Nb₂Pt (space group P4/nmm) | HSE06 | bulk elastic modulus: 215 GPa